Simulation summary

crystal; system; theory; remark; result
Sb2Te3; primary Te recoil, Bi2Te3-type, 6 Sb nearest neighbours, 140 atoms, 0 K, lattice fixed at r2SCAN+rVV10, PKA launched about 3° off [0001], 48° away from a bonded neighbour, passing 2.4 Å from the Sb atom lying 2.1 Å ahead, one run with an 10.9 eV PKA; r²SCAN molecular dynamics; -; "E_pot(t = 7.97 fs) − E_pot(perfect crystal) 0.22 eV; E_pot(t = 10.77 fs) − E_pot(perfect crystal) 0.41 eV; E_pot(t = 16.46 fs) − E_pot(perfect crystal) 0.96 eV; E_pot(t = 25.35 fs) − E_pot(perfect crystal) 2.24 eV; E_pot(t = 35.04 fs) − E_pot(perfect crystal) 3.80 eV; E_pot(t = 54.29 fs) − E_pot(perfect crystal) 5.41 eV"
clean monoclinic HfO2(-111) slab; "C atom (in C6H4N3; bonded to H and 2 C; one of 4 alike) of reacted benzotriazole (split into C6H4N3 (on Hf) and H (on O)), coverage 0.76 × 10¹⁴ cm⁻²"; HSE06 ΔSCF on r²SCAN+rVV10 geometries; "its lab check passed, but had no case like this; other products may be lower"; BE(C 1s) relative to E_vac of the surface prior to adsorption (single-line experimental calibration) 289.81 eV
a-In–Ga–Zn–O with cation ratio In:Ga:Zn = 4:2:3; "O atom (bonded to 2 In, 1 Ga and 1 Zn; to 1 In, 1 Ga and 1 Zn without the defect; 3.39 Å from the defect) at an O vacancy (charge 0; the missing O was bonded to 1 In, 1 Ga and 1 Zn; nearest metals Ga at 1.7 Å, Zn at 1.9 Å, In at 2.4 Å, Zn at 3.0 Å and Zn at 3.5 Å)"; LAK on r²SCAN geometries; "such values missed their lab check; a learned potential made the glass"; C_Q (e²qQ/h) of ¹⁷O -2.18 MHz
amorphous InGaO_x (In/Ga = 2/1); "O atom (bonded to 3 In and 1 Ga; 3.87 Å from the defect) at an O vacancy (charge +2; the missing O was bonded to 2 In and 1 Ga; nearest metals Ga at 2.0 Å, In at 2.0 Å, In at 2.5 Å, In at 3.4 Å and In at 3.4 Å)"; HSE06 on r²SCAN geometries; "such values missed their lab check; a learned potential made the glass"; C_Q (e²qQ/h) of ¹⁷O -3.21 MHz